Simulation summary

Task: estimate the DFT-r2SCAN result for LaPtZnGa2 (Imm2, No. 44).
Answer: bandwidth of hyperbolic dispersion 0.00 eV and ⟨ε2^inter⟩ (800–2500 nm) 37

Task: estimate the DFT-r2SCAN result for Sc4As2SeS (P2/m, No. 10).
Answer: bandwidth of hyperbolic dispersion 0.00 eV and ⟨ε2^inter⟩ (800–2500 nm) 2.1